First-principles data

tetragonal Sr2WO4 in I4/mmm, No. 139 by r2SCAN → unit cell dimension a 3.916 Å, c-axis lattice parameter 12.94 Å, mass density 7.080 g/cm3, mean nearest-neighbour distance 2.136 Å, smallest first-neighbour distance of tungsten 1.958 Å, longest W–X distance (X = first-shell neighbor) 2.112 Å
rhombohedral MnFe3Si4 in R3, No. 146 by PBEsol → unit cell dimension a 6.248 Å, c-axis lattice parameter 7.663 Å, mass density 6.437 g/cm3, mean nearest-neighbour distance 2.259 Å